W (110), bare, reaction HfCl4 → HfCl3* + Cl* at a full inhibitor layer of benzenethiol (bound by PhSH → C6H5* + S* + ½ H2; 2.0 per nm²), less one molecule per cell,, 1.48 nm² cell
functional: r2SCAN+rVV10
Bader charge of the reacting W atom at the transition state: 0.05 e
Bader charge of the reacting Hf atom at the transition state: 2.04 e
Bader charge of the reacting Cl atom at the transition state: -0.62 e